Calculated properties

Task: estimate the HSE06+BSE result for Ba2Lu2O5 in P4/mmm (under an applied pressure of 8 GPa).
Answer: refractive index at 589 nm with excitons 2.071

Task: estimate the TM result for Cs2NaInBr6 in Fm-3m.
Answer: volume 34 Å³ per atom

Q: What does vdW-DF2 give for AlB4P3As2 in R3m (under an applied pressure of 6 GPa)?
A: The volume is 14 Å³ per atom.

Task: estimate the HSE06 hybrid DFT result for LaPdMnGe2 in I-4m2 (remark: without LO-TO splitting).
Answer: highest zone-center phonon frequency 230 cm⁻¹

Q: What does rMS-RPBEl give for KAgC2 in P4/mmm?
A: The calculated band gap is 2.7 eV.

Task: estimate the PET-MAD-S 1.6 (machine-learned potential) result for WZnAl2 in I-4m2 (under an applied pressure of 15 GPa) (remark: without LO-TO splitting).
Answer: highest zone-center phonon frequency 404 cm⁻¹

Q: What does DFT-LDA give for ordered CdS0.25Se0.75 in R3m?
A: The calculated band gap is 0.3 eV.

Task: estimate the r2SCAN meta-GGA result for CdMnS2 in Pmm2 (remark: not the ground state).
Answer: volume 24 Å³ per atom

Q: What does DFT-LDA give for CdGaSbTe in R3m (remark: without LO-TO splitting)?
A: The highest zone-center phonon frequency is 211 cm⁻¹.

Q: What does r2SCAN meta-GGA give for Na2ThPbSeS3 in Pm?
A: The mean electron effective mass is 0.94 electron masses.

Task: estimate the r2SCAN meta-GGA result for CuAuSn in I4/mmm (+4.5% [110] uniaxial strain, lateral dimensions fixed).
Answer: mean distance to the nearest neighbour 2.712 Å, shortest distance from Au to its first shell of neighbours 2.676 Å and longest distance from Au to its first shell of neighbours 3.061 Å

Q: What does PET-OMat-S (machine-learned potential) give for Hf2TlN in P63/mmc?
A: The volume is 17 Å³ per atom.

Task: estimate the r2SCAN meta-GGA result for Al5P3Bi2 in R3m.
Answer: density 4.347 g/cm³, mean distance to the nearest neighbour 2.460 Å, lattice constant a 4.102 Å, lattice constant c 50.78 Å and mean distance from the Bi site to its 4 nearest neighbours 2.654 Å

Q: What does PBEsol+D3 give for NaMgHgSb in F-43m (remark: doubtful: the gap is so narrow that the bands may be inverted)?
A: The hole mass (harmonic mean over directions) is 0.102 m_e.

Task: estimate the TM result for Pt4S2Se5Te in P3m1 (+1.5% biaxial strain in the (0001) plane, other dimensions held).
Answer: density of states within about 0.4 eV of the Fermi level 0.272 states/eV per atom

Task: estimate the AM05 result for PdPtAgIn in I4/mmm.
Answer: volume 16 Å³ per atom